compound & symmetry & theory & result \\
\hline
double perovskite Cs$_2$AgInF$_6$ & - & the Bethe-Salpeter equation (on r2SCAN's bands) & lowest singlet exciton binding energy from the Bethe–Salpeter equation 1.452 eV; energy of the first bright exciton relative to the lowest singlet 1361 meV; exciton singlet–triplet splitting 397.3 meV \\
CsTlF$_2$ & R$\bar{3}$m, #166 & the Bethe-Salpeter equation (on r2SCAN's bands) & lowest singlet exciton binding energy from the Bethe–Salpeter equation 0.914 eV; energy of the first bright exciton relative to the lowest singlet exciton 0.000 meV; total oscillator strength of the first bright excitonic transition 6.15 per nm³; lowest bright exciton oscillator strength for optimally polarised light 9.2 per nm³; exciton singlet–triplet splitting 541.3 meV \\
RbMg$_2$InCl$_6$ & P2$_1$/m, #11 & the Bethe-Salpeter equation (on r2SCAN's bands) & lowest singlet exciton binding energy from the Bethe–Salpeter equation 0.826 eV; energy of the first bright exciton relative to the lowest singlet exciton 100 meV; total oscillator strength of the first bright excitonic transition 1.96 per nm³; lowest bright exciton oscillator strength for optimally polarised light 5.9 per nm³; singlet-triplet splitting of the lowest excitons 1443.3 meV \\
NaNbN$_2$ & I$\bar{4}$2d, #122 & the Bethe-Salpeter equation (on r2SCAN's bands) & lowest singlet exciton binding energy from the Bethe–Salpeter equation 0.321 eV; energy of the first bright exciton relative to the lowest singlet exciton 0.000 meV; energy of the first non-dark singlet exciton relative to the lowest singlet 0.000 meV; total oscillator strength of the first bright excitonic transition 5.90 per nm³; lowest bright exciton oscillator strength for optimally polarised light 8.9 per nm³; exciton singlet–triplet splitting 95.9 meV \\